Calculated properties

r2SCAN gives the (110) In2N4ScY surface in #99 (slab thickness = 11.7 Å) a computed direct gap Eg,dir of 1.122 eV. PBEsol predicts that MgN4WZn2 in #121 has a minimum optical phonon frequency ω_min at the Γ point (imaginary modes negative) of 150.4 1/cm. HSE06 gives the (110) InZnZr4 surface in #12 (slab thickness = 7.2 Å) (remark: doubtful: it includes the strain energy of another functional's geometry) a surface energy of 1.57 J m-2. PBEsol predicts that C2OZr6 in #58 has a computed E_gap of 0.00 eV. PBEsol predicts that Ag8Rh in #139 has a V/N of 16.2 Å3/atom. revTPSS gives Ca4GeSnTe6 in #12 a directional harmonic mean hole mass ⟨1/mh*⟩⁻¹ of 0.327 m₀. r2SCAN+D3(BJ)-ATM predicts that the (001) surface of CuTa2O6 in P-1 (5.9 Å film) (remark: not the ground state) has a surface energy of 1.50 J m-2. PET-OMat-S (machine-learned potential) predicts that CoGaZr2 in #11 (remark: doubtful: it relaxed to a cell whose proportions differ from the given one's by over 8%) has an enthalpy of formation of -0.47 eV atom⁻¹. HSE06 predicts that a neutral B monovacancy (VB) in BPd4Pt2 in #70 (28-atom simulation cell) has a density of electronic states g(E) within roughly 0.4 eV on either side of the Fermi level of 0.790 states/eV per atom. PBEsol gives Sr2CdSb2 in Cmc21 a V/N of 32.6 Å3/atom. HSEsol predicts that Ta substituting for Zr in Zr4PtSi in P4/mcc (12.5% Ta) has a density of electronic states g(E) within roughly 0.4 eV on either side of the Fermi level of 0.642 states/eV per atom. r2SCAN+D3(BJ) gives a two-dimensional crystal of Mo2S10Ta2W in #8 (1 monolayer) a vacuum work function of 5.97 eV. HSE06 gives the (10-10) surface of KRhTe2 in P-3m1 (10.6 Å film) a computed direct gap Eg,dir of 0.919 eV. r2SCAN+D3(BJ) predicts that a Ba dopant on a K site (BaK) (6-fold site) in BK2NaP2 in #12 (1-in-12 replacement) has a total magnetic moment per cell of 1 μ_B and a largest atomic spin magnetic moment of 0.102 μ_B. PBEsol gives a Ti dopant on a vanadium site (Ti_V) in O4ScV in #63 (1-in-6 replacement) a substitution energy E_sub of 1.24 eV. HSE06 gives the (101) BaGd2O5Pd surface in #127 (slab thickness = 6.5 Å) a conduction band minimum below the vacuum level of 2.46 eV.